Simulation summary

Q: What does rev-vdW-DF2 give for the band of the O-H stretch of weakly hydrogen-bonded OH bonded to Si (2 modes per cell) at the reacting site before the step O-HfCl3* + MeNH2 → O-HfCl2(NHMe)* + HCl (earlier: HfCl4 binds at O-H and loses Cl as HCl) on α-cristobalite SiO2(101) with 4.9 single silanols per nm² (1.6 nm² cell) (remark: not checked against measurements)?
A: The infrared band strength per cell for out-of-plane polarisation is 77 km/mol.